Simulation summary

formula; symmetry; case; functional; remark; result
hexagonal La2O3; P-3m1; Ge on La's site next to N on O's site, charge +1, spin 1/2, on the O site with 4 La at a mean 2.39 Å, about C1 symmetry, nucleus: La with 7 O at 2.34 to 2.88 Å and 1 N at 3.04 Å, 3.04 Å from the atom with the most spin; DD-PBE0 on HSE06 geometries; "this charge is never the stable one; the isotropic part lacks core polarization"; "¹³⁹La isotropic hyperfine coupling constant -12.0 MHz; lanthanum-139 axial hyperfine parameter b (with A∥ = a + 2b) -0.32 MHz"
the aqueous cleavage of the Si-Si bond of SiH2(OH)-SiH3 (a cluster model of silicon) by water (helped by H3PO4); -; 3 further explicit waters, etchant at 1 mol/L, direct path with no adduct; r²SCAN-D4/SMD//B3LYP-D4; "this method missed its lab check; the change with temperature is unreliable"; "log10(k_Eyring/s⁻¹) per bond at 80 °C with 1 mol/L etchant -5.1; log10(k_Eyring/s⁻¹) per bond at 160 °C with 1 mol/L etchant -3.6"
Rh; Fm-3m; (111) cleavage through a layer of substitutional In on Rh sites, 4.0 In atoms/nm² (1 per 4 primitive surface cells), charge-neutral supercell, cleaved between atomic layers 2.19 Å apart; r²SCAN; r2SCAN probably overstates the clean faces' magnetism; "tensile stress across the cleavage plane when rigidly opened by 0.25 Å 26.1 GPa; tensile stress across the cleavage plane when rigidly opened by 0.45 Å 30.6 GPa; tensile stress across the cleavage plane when rigidly opened by 0.65 Å 28.8 GPa; tensile stress across the cleavage plane when rigidly opened by 0.9 Å 23.5 GPa; tensile stress across the cleavage plane when rigidly opened by 1.4 Å 13.2 GPa; tensile stress across the cleavage plane when rigidly opened by 2.2 Å 4.39 GPa"
rutile TiO2 with 4 Ti replaced by Sb, plus 1 Ti vacancy, per 12 formula units; -; lowest arrangement found, stress-free, space group Pmm2, the ideal rutile cell's axes a ≤ b; PBEsol on r²SCAN+rVV10 geometries; "not checked against measurements; the rutile cell can't hold a distortion that may lower it"; "average BEC of O along a -2.49 e; ⟨Z*bb⟩ of O -2.49 e; mean Born effective charge Z*cc of O -2.81 e"
amorphous Ga2O3; -; O atom (bonded to 3 Ga at 1.84 to 2.10 Å), defect-free, quenched sample 8; r²SCAN with semicore states; "such values missed their lab check; a learned potential made the glass"; NQCC C_Q for ¹⁷O 5.20 MHz
ABC-type thermal ALD of Cu on Cu(111) (A = Cu(acac)2, B = HI, C = H2); -; doses: 10 Pa for 2 s then 100 Pa for 10 s then 100 Pa for 10 s, with 5 s purges, acac: acetylacetonate; a mean-field microkinetic model on r²SCAN+rVV10//rev-vdW-DF2 (worse than guessing on published processes); "this model missed its lab check; the precursor already loosens a ligand as it lands; the model has no sink for the precursor's carbon, so any that stays limits growth"; lower limit of the ALD temperature window (scanned from 50 to 400 °C) 100 °C
amorphous Ga-Zn-O with Ga:Zn = 1:2; -; Zn atom (bonded to 4 O at 1.91 to 2.00 Å), defect-free, melt-quenched sample 3; r²SCAN with semicore states; "such values missed their lab check; a learned potential made the glass"; ⁶⁷Zn NMR quadrupolar coupling parameter C_Q 16.0 MHz
gas-phase dissociative electron attachment e⁻ + MoOCl(NEtMe) → MoOCl + NEtMe⁻; -; -; CCSD(T)//ωB97X-D3(BJ); "not checked against measurements; some of this molecule's thresholds have a large triples correction; a ground state's spin is unsure"; thermodynamic threshold energy at 0 K 2.81 eV
zinc blende GaP; -; P-site vacancy (V_P), N↑ − N↓ equivalent to 0 μB at q = +3 and 1 μB at q = +2; HISS; "one charge is never the lowest (negative U); such barriers missed their lab check, and real ones can be far lower"; "Eb,p (classical, CC diagram, q = +2 before capture) 0.00 eV; Marcus activation energy for hole capture by the defect in charge state +2 0.00 eV"
aqueous Si-Br bond breaking on post-halogen-etch Si (Si(SiH3)3-Br cluster) with HF as the attacking species; -; explicit solvation by 6 further H2O, 1 mol dm⁻³ etchant, by an associative mechanism; r²SCAN-D4/SMD//B3LYP-D4; "this method missed its lab check; the change with temperature is unreliable; rough, as its top isn't a saddle"; log10(k_Eyring/s⁻¹) per bond at 80 °C with 1 mol/L etchant 6.6
amorphous In-Ga-O with In:Ga = 1:2; -; "O atom (bonded to 3 Ga; 3.78 Å from the defect) at an O vacancy (charge +2; the missing O was bonded to 1 In and 2 Ga; nearest metals Ga at 2.4 Å, In at 2.5 Å, Ga at 2.5 Å, In at 3.1 Å and Ga at 3.6 Å)"; HSE06 on r²SCAN geometries; "such values missed their lab check; a learned potential made the glass; includes a lasting rearrangement of the glass"; NQCC C_Q for ¹⁷O 6.90 MHz
4H-SiC; -; N–Mg defect pair (N_C–Mg_Si), 4H polytype, charge -1, on the Si site with 4 C at 1.88 to 1.89 Å and the C site with 4 Si at 1.88 to 1.90 Å, atom: Mg with 3 C at 2.07 to 2.09 Å and 1 N at 2.09 Å, part of the defect; r²SCAN; -; ground-state Bader charge of Mg 1.57 e
polar orthorhombic (Pca21) ZrO2 with Nd on 6.25% of the cation sites and compensating vacancies on 1.56% of the O sites; -; (111) film at -2% biaxial strain, one quasi-random Zr30Nd2O63 cell, single domain, axis 1 the long one and 3 along the polarization as counted from fluorite; r²SCAN; not checked against measurements; "elastic tensor component C11 365 GPa; elastic tensor component C22 384 GPa; elastic tensor component C33 385 GPa; elastic tensor component C23 135 GPa; elastic tensor component C13 125 GPa; elastic tensor component C12 154 GPa"
fcc Ir Σ9 (114)[1-10] symmetrical tilt grain boundary containing Ta; -; 0.8 solute atoms/nm²; RPBE; "the same calculation in r2SCAN missed its lab check; a lower structure may exist"; minimum segregation energy over all sites, relative to the most stable bulk Ir site (negative if bound) -0.56 eV
aqueous Zr-O scission with OH⁻ as the etching species (Zr(OH)3-OZr(OH)3 cluster for ZrO2); -; explicit solvation by 4 extra waters, 1 molar etchant, hydrolytic mechanism; LC-ωPBE-D3(BJ)/SMD//B3LYP-D4; "this method missed its lab check; includes the metal's uptake of water; the metal may hold too few waters; forms with a further bridge, which can be much lower, were left out"; "G(reactant complex) − G(separated reactants) at 25 °C -117.1 kJ mol⁻¹; Gibbs energy of activation Δ‡G from separated reactants (zirconium–oxygen bond cleavage, T = 25 °C) -72.0 kJ mol⁻¹; G(product complex) − G(separated reactants) at 25 °C -101.7 kJ mol⁻¹"
HfZrO4; Pc; La–C defect pair (La_Hf–C_O), polar orthorhombic phase, Hf and Zr in alternate (001) planes, charge 0, spin 1/2, on the O site with 2 Hf and 2 Zr at a mean 2.19 Å, about C1 symmetry, nucleus: La with 7 O at 2.29 to 2.79 Å and 1 C at 2.58 Å, part of the defect, 2.58 Å from the atom with the most spin; DD-PBE0 on HSE06 geometries; this charge is never the stable one; net spin within the atom's Voronoi cell 0.017 electrons
In monomer on bare GaN(10-10); -; -; transition-state theory on PBEsol; "the same calculation in r2SCAN+rVV10 missed its lab check on barriers; the prefactor is assumed, and may be tenfold off"; "surface-diffusion hop rate per path, lowest-barrier direction, 25 °C 2.1e+09 s⁻¹; surface-diffusion hop rate per path, lowest-barrier direction, 100 °C 1.3e+10 s⁻¹; surface-diffusion hop rate per path, lowest-barrier direction, 250 °C 1.2e+11 s⁻¹; surface-diffusion hop rate per path, lowest-barrier direction, 400 °C 4.1e+11 s⁻¹"
amorphous In-Ga-O with In:Ga = 1:1; -; "O atom (of a hydroxyl; neighbours Ga at 1.94 Å (which has 4 O), In at 2.28 Å (6 O), In at 2.40 Å (4 O); H at 1.004 Å; 1.0 Å from the defect) at interstitial H (charge -1; as a hydroxyl; nearest metals Ga at 2.3 Å, Ga at 2.6 Å, In at 2.6 Å, Ga at 2.6 Å and In at 2.7 Å)"; LAK ΔSCF on r²SCAN geometries; "a learned potential made the glass; metals trap two of the electrons, and in HSE06 such forms are almost never as stable as charge +1; includes a lasting rearrangement of the glass; without the cell's charged background, about 0.2 eV higher per unit of positive charge"; O 1s BE shift vs. mean O BE of the defect-free film 1.60 eV
reaction N2H4* → 2 NH2* on Ru(0001) precovered with 1.3 chd per nm²; -; 1.59 nm² cell, chd: 1,3-cyclohexadiene; optB88-vdW//rev-vdW-DF2; "the same calculation in rev-vdW-DF2 missed its lab check on clean surfaces' barriers; the search may have missed a lower arrangement of the layer; the clean surface's cell may differ in width"; difference in gas-referenced transition-state energy between the covered and clean surfaces (covered − clean) 0.30 eV
Si_W substitutional defect in amorphous Ni55W45; -; avg. over sites; RPBE on r²SCAN geometries; "not checked against measurements; a learned potential made the glass; only 1 site gave a value"; substitutional formation energy referenced to bulk Si and bulk W -0.72 eV
amorphous Ga-Zn oxide (Ga:Zn = 1:1); -; "O atom (bonded to 2 Ga and 1 Zn; 3.45 Å from the defect) at an O vacancy (charge 0; the missing O was bonded to 3 Ga; nearest metals Ga at 1.6 Å, Ga at 1.7 Å, Ga at 2.4 Å, Zn at 3.0 Å and Zn at 3.4 Å)"; r²SCAN; "such values missed their lab check; a learned potential made the glass"; "NQCC C_Q for ¹⁷O 4.80 MHz; electric field gradient asymmetry parameter 0.03"
monoclinic HfO2; P21/c; Nb on Hf's site next to interstitial F, charge -2, spin 1, about C1 symmetry, nucleus: Hf with 7 O at 2.00 to 2.32 Å, 3.8 Å from the atom with the most spin; HSE06; "hardly checked against measurements for such a metal; the isotropic part lacks core polarization"; "A_iso(¹⁷⁷Hf) 4.89 MHz; ¹⁷⁷Hf anisotropic hyperfine parameter b (A∥ = a + 2b) 0.32 MHz"
parallel bilayer of Sb2Te3 sliding from AbCaB CaBcA to AbCaB AbCaB stacking; -; stacking notation starts at the bottom, capitals mark anions; r²SCAN+rVV10; not checked against measurements; "interlayer binding energy (in AbCaB CaBcA stacking) 20.41 meV/Å²; sliding barrier (out of AbCaB CaBcA stacking) 39.79 meV per unit cell; sliding barrier per area (out of AbCaB CaBcA stacking) 2.528 meV/Å²; sliding barrier (out of AbCaB AbCaB stacking) 15.55 meV per unit cell; peak interlayer shear stress (out of AbCaB CaBcA stacking) 480 MPa"
gaseous Te(SiMe3); -; name: (trimethylsilyl)tellurium; binary-encounter-Bethe (BEB) theory on G0W0 levels//ωB97X-D3(BJ); not checked against measurements; "total electron-impact ionization cross section Q_ion(50 eV) 18.9 Å²; total electron-impact ionization cross section Q_ion(70 eV) 19.0 Å²; total electron-impact ionization cross section Q_ion(100 eV) 17.7 Å²; total electron-impact ionization cross section Q_ion(200 eV) 13.2 Å²; total electron-impact ionization cross section Q_ion(500 eV) 7.40 Å²; total electron-impact ionization cross section Q_ion(1000 eV) 4.40 Å²"